Calculated properties

Sr3VO4 in Pm-3m by r2SCAN → directionally averaged hole effective mass (harmonic mean) 3.851 m0, maximum atom-resolved spin moment 2.493 μ_B
Hf3S4Se2 in P3m1 by PBE+D3(BJ) → directionally averaged hole effective mass (harmonic mean) 0.304 m0, energy measured from that of the P-3m1 ordering with an unlike-pair fraction of 33% -0.094 meV/atom
Be2ScN2Cl in P-6m2 by PBE (remark: doubtful: the gap is so narrow that the bands may be inverted) → directionally averaged hole effective mass (harmonic mean) 0.946 m0
In2AlN3 in P-3m1, at 8 GPa by PBE (remark: doubtful) → directionally averaged hole effective mass (harmonic mean) 0.688 m0
Ba2SnTiO6 in Fm-3m, -3% uniaxial strain along [110], other dimensions held by PBEsol (remark: doubtful) → directionally averaged hole effective mass (harmonic mean) 1.032 m0, strain energy 12.71 meV/atom
GeSiC2 in P-6m2, +1% uniaxial strain along [0001] by PBEsol+D3(BJ)-ATM → directionally averaged hole effective mass (harmonic mean) 0.499 m0
HfZrTi2O8 in P422 by SCAN (remark: doubtful) → directionally averaged hole effective mass (harmonic mean) 2.705 m0
GeZr2O6 in C2 by mBJ (remark: doubtful) → directionally averaged hole effective mass (harmonic mean) 4.359 m0
Ag3AsO3 in R3c, -2% biaxial strain in the (0001) plane by AM05 → directionally averaged hole effective mass (harmonic mean) 1.179 m0
Ge2SiN4 in Cc, -0.5% biaxial strain in the (001) plane by PBE+D3(BJ) (remark: doubtful) → directionally averaged hole effective mass (harmonic mean) 1.422 m0
Sn3SiO8 in R-3, +3% uniaxial strain along [11-20] by LDA (remark: doubtful) → directionally averaged hole effective mass (harmonic mean) 2.084 m0
HfGe5N8 in I-4 by PBE (remark: doubtful) → directionally averaged hole effective mass (harmonic mean) 1.002 m0
ScIn4Al3N8 in Pm by mBJ → directionally averaged hole effective mass (harmonic mean) 0.852 m0
MgCd3Zn4O8 in P3m1 by PBEsol → directionally averaged hole effective mass (harmonic mean) 0.270 m0
Ga6AlN7 in C2/m, +1% biaxial strain in the (100) plane, other dimensions held by r2SCAN (remark: doubtful) → directionally averaged hole effective mass (harmonic mean) 0.732 m0
In3GaSe3S in P3m1, -0.75% biaxial strain in the (0001) plane by PBE+D3(BJ) → directionally averaged hole effective mass (harmonic mean) 0.204 m0, strain energy 0.853 meV/atom, mean in-plane stress σ∥ (positive = tensile) -0.640 GPa
Na2PdC2 in P-3m1, +2% biaxial strain in the (0001) plane, other dimensions held by PBE (remark: doubtful) → directionally averaged hole effective mass (harmonic mean) 0.797 m0
LiYSe2 in R-3m by PBEsol → directionally averaged hole effective mass (harmonic mean) 0.582 m0
ZrGeO4 in P-4m2 by rSCAN (remark: doubtful) → directionally averaged hole effective mass (harmonic mean) 1.573 m0
Sb2ScAlO6 in C2/m by PBEsol (remark: doubtful) → directionally averaged hole effective mass (harmonic mean) 1.521 m0
HfSi3O8 in C2, on the lattice of GeSi3O8 by PBEsol (remark: doubtful) → directionally averaged hole effective mass (harmonic mean) 3.008 m0
AlGa2N3 in P-3m1 by LDA (remark: doubtful) → directionally averaged hole effective mass (harmonic mean) 0.728 m0
Zn2SnGeN4 in Pc, -1.5% biaxial strain in the (010) plane, other dimensions held by PBE+D3 → directionally averaged hole effective mass (harmonic mean) 0.342 m0
Pb2ZrHfO6 in P4/mmm by PBEsol (remark: doubtful) → directionally averaged hole effective mass (harmonic mean) 1.613 m0
Mg5ZnO6 in C2/m, -3.6% uniaxial strain along [100], other dimensions held by PBEsol → directionally averaged hole effective mass (harmonic mean) 1.764 m0, strain energy 13.35 meV/atom, uniaxial stress (+ tensile, − compressive) -13.09 GPa
Al4Se3S in P3m1, +1.5% biaxial strain in the (0001) plane by revPBE+D3(BJ) → directionally averaged hole effective mass (harmonic mean) 0.414 m0, strain energy 3.474 meV/atom, mean in-plane stress σ∥ (positive = tensile) 1.733 GPa
BaSrZr2O6 in P4/mmm, -0.8% biaxial strain in the (110) plane by PBE → directionally averaged hole effective mass (harmonic mean) 1.248 m0, strain energy 1.961 meV/atom, mean in-plane stress σ∥ (positive = tensile) -2.458 GPa
rock salt RbBr, +1.5% biaxial strain in the (110) plane by r2SCAN → directionally averaged hole effective mass (harmonic mean) 1.713 m0
In2GaBAs4 in I-4, +2% biaxial strain in the (100) plane by mBJ → directionally averaged hole effective mass (harmonic mean) 0.153 m0
Ba3HfTi2O9 in P4/mmm by LDA (remark: doubtful) → directionally averaged hole effective mass (harmonic mean) 1.165 m0
CdInGaSe4 in I-4, -1.5% biaxial strain in the (110) plane by PBE → directionally averaged hole effective mass (harmonic mean) 0.276 m0, strain energy 2.842 meV/atom, mean in-plane stress σ∥ (positive = tensile) -0.997 GPa
YSc5In2N8 in R3m, +4.5% uniaxial strain along [11-20], other dimensions held by r2SCAN → directionally averaged hole effective mass (harmonic mean) 0.642 m0, uniaxial stress (+ tensile, − compressive) 15.49 GPa